{"compound": "DyAuS2", "space_group": "R-3m", "method": "DFT-HSE06", "remark": "4f levels left out", "calculated smallest direct gap [eV]": 3.55, "calculated fundamental gap including spin–orbit effects [eV]": 2.62}
{"compound": "Hf5Ta3N12", "space_group": "Pm", "method": "DFT-r2SCAN", "volume per atom [A^3/atom]": 11}
{"compound": "FeGaO3", "space_group": "C2/m", "method": "r²SCAN+U", "ΔHf [eV/atom]": -1.9}
{"compound": "TaW2Mo", "space_group": "P1", "system": "(10-1) surface", "method": "DFT-r2SCAN", "γ_surf [J m-2]": 3.3}
{"compound": "Sc2Th2CN3", "space_group": "R-3m", "method": "DFT-r2SCAN", "volume per atom [A^3/atom]": 15}
{"compound": "Nb2CSe2", "space_group": "P3m1", "method": "r²SCAN+rVV10", "volume per atom [A^3/atom]": 17}
{"compound": "Co3NiBe2Si2", "space_group": "Pn-3m", "method": "DFT-r2SCAN", "ΔHf [eV/atom]": -0.5}
{"compound": "(112)-oriented Sc5Hf2Ta3Os10 surface", "space_group": "I4/mmm", "method": "DFT-r2SCAN", "γ_surf [J m-2]": 3.2}
{"compound": "MgS", "space_group": "R3m", "method": "DFT-r2SCAN", "B0 [GPa]": 60, "experiment": "MgS (Fm-3m): bulk modulus = 78.9 GPa"}
{"compound": "Ni2AuSn4", "space_group": "R-3m", "method": "DFT-r2SCAN", "shear modulus G [GPa]": 43, "Young's modulus [GPa]": 113}
{"compound": "VMn", "space_group": "Pm-3m", "system": "no spin", "method": "DFT-r2SCAN", "calculated band gap [eV]": 0.0}
{"compound": "K2CaTiO4", "space_group": "Pbcm", "method": "DFT-HSE06", "calculated band gap [eV]": 5.0}
{"compound": "Pr2SnS5", "space_group": "Pbam", "method": "DFT-r2SCAN", "remark": "4f levels left out", "calculated band gap [eV]": 0.1}
{"compound": "Co4B6O13", "space_group": "I-43m", "method": "DFT-HSE06", "calculated band gap [eV]": 4.6}
{"compound": "RuOsP4", "space_group": "P2/m", "system": "start: r²SCAN", "method": "GW (G0W0 from r²SCAN)", "calculated band gap [eV]": 1.1}
{"compound": "(010)-oriented Y2ThRu surface", "space_group": "Pnma", "method": "DFT-r2SCAN", "remark": "on (010), next to Y", "r2SCAN E_act for surface dissociation of CH4 (gas-phase initial state) [eV]": 0.49, "r2SCAN CH4* dissociation barrier [eV]": 0.64, "energy of the CH4 dissociation transition state with the r2SCAN functional [eV]": 0.49}
{"compound": "CsSi21As3", "space_group": "Cmmm", "system": "no spin", "method": "DFT-r2SCAN", "ΔHf [eV/atom]": -0.1}
{"compound": "(111)-oriented B33 HfPt surface", "method": "DFT-r2SCAN", "DFT-r2SCAN adsorption energy of atomic fluorine [eV]": -2.22}
{"compound": "La2MgGeO6", "space_group": "R-3", "method": "DFT-r2SCAN", "net spin moment [μB per atom]": 0.0}
{"compound": "Ag2MnSiO4", "space_group": "Pmn21", "method": "r²SCAN+rVV10", "ΔHf [eV/atom]": -1.7}
{"compound": "ZnIn2GeP4", "space_group": "I-42m", "method": "r²SCAN+rVV10", "net spin moment [μB per atom]": 0.0}
{"compound": "mikasaite (Fe2(SO4)3)", "method": "DFT-r2SCAN", "shear modulus G [GPa]": 35, "Young's modulus [GPa]": 85}
{"compound": "Al2HfSiSe4", "space_group": "P-3m1", "method": "DFT-HSE06", "net spin moment [μB per atom]": 0.0}
{"compound": "NiMoN2", "space_group": "P63/mmc", "method": "DFT-r2SCAN", "volume per atom [A^3/atom]": 9}